rhombohedral Bi6TeO12 (#148) was studied in r²SCAN, where its volume equals 16 Å³ per atom.

Within r²SCAN, monoclinic Al3CuSc6 (#12) is found to have a volume of 21 Å³ per atom.

Within r²SCAN, NaRu2O4 (Pnma) is found to have a volume of 11 Å³ per atom.

Within r2SCAN+rVV10, Cu2CdSiTe2S2 (C2) is found to have a volume of 23 Å³ per atom.